Simulation summary

amorphous InGaZnO₄ with a low mass density of 4.75 g cm⁻³, O atom (bonded to 2 Ga and 1 Zn; 3.10 Å from the defect) at interstitial H (charge +1; as a hydroxyl; nearest metals Zn at 2.4 Å, Zn at 2.4 Å, Ga at 2.7 Å, In at 2.9 Å and Zn at 3.4 Å) by HSE06 on r2SCAN geometries (remark: such values missed their lab check; a learned potential made the glass) -> ¹⁷O QCC (C_Q) 5.39 MHz